| Formula | Case | Functional | Remark | Activation energy for diffusion, from the most stable site to the top of the easiest path through the glass [eV] |
|---|---|---|---|---|
| glassy SiO_x at x = 1.5 (Si₄₄O₆₆ structural model) | one N2 molecule, at one cell's bottleneck, in a ring of 7 Si and 7 O atoms, centred 2.27 Å from the nearest atom of the undisturbed glass, closest contact N to O 2.54 Å | r2SCAN+rVV10 | not checked against measurements; the glass is a bond-switching model; a lower site may be missing; the top is approximate, as no saddle converged | 1.24 |